{"formula": "IrRu₇", "sg": "#225", "case": "lattice fixed to that of IrPt₇", "xc": "HSE06", "mean density of states in a window of roughly ±0.2 eV centred on E_F [states/eV per atom]": 0.929}
{"formula": "ZrInZn₂", "sg": "#123", "xc": "HSE06", "mean density of states in a window of roughly ±0.2 eV centred on E_F [states/eV per atom]": 0.297, "G_H [GPa]": 64.16, "Hill-averaged Young's modulus [GPa]": 157.6, "C11 [GPa]": 175.2, "C12 [GPa]": 64.07, "C13 [GPa]": 60.28}
{"formula": "PrCoSi", "sg": "P4/nmm", "xc": "r2SCAN", "remark": "4f moments left out", "mean density of states in a window of roughly ±0.2 eV centred on E_F [states/eV per atom]": 0.489, "spin polarization near the Fermi level [%]": 13.39, "largest atomic spin magnetic moment [μB]": 0.590}
{"formula": "Mn₅Fe", "sg": "#189", "xc": "LDA", "mean density of states in a window of roughly ±0.2 eV centred on E_F [states/eV per atom]": 1.241}
{"formula": "HfRhP", "sg": "#189", "xc": "LDA", "mean density of states in a window of roughly ±0.2 eV centred on E_F [states/eV per atom]": 0.402}
{"formula": "Ta2WTi", "sg": "F-43m", "xc": "LDA", "mean density of states in a window of roughly ±0.2 eV centred on E_F [states/eV per atom]": 1.356, "Fermi-surface average of v_F [10⁵ m/s]": 5.043}
{"formula": "CaLiAs", "sg": "#139", "xc": "OFR2", "mean density of states in a window of roughly ±0.2 eV centred on E_F [states/eV per atom]": 0.156}
{"formula": "ScSi₂", "sg": "#191", "xc": "PBEsol", "mean density of states in a window of roughly ±0.2 eV centred on E_F [states/eV per atom]": 0.581, "Fermi-surface average of v_F [10⁵ m/s]": 6.091}
{"formula": "BaRh2Cd", "sg": "R-3m", "xc": "WC", "mean density of states in a window of roughly ±0.2 eV centred on E_F [states/eV per atom]": 0.679}
{"formula": "Hf₂V₂C₃N", "sg": "#47", "xc": "LDA", "mean density of states in a window of roughly ±0.2 eV centred on E_F [states/eV per atom]": 0.391}
{"formula": "SrAgLaIn", "sg": "#99", "xc": "optB88-vdW", "mean density of states in a window of roughly ±0.2 eV centred on E_F [states/eV per atom]": 0.800}
{"formula": "Ba2HfTiRh2P4", "sg": "C222", "xc": "LDA", "mean density of states in a window of roughly ±0.2 eV centred on E_F [states/eV per atom]": 0.413}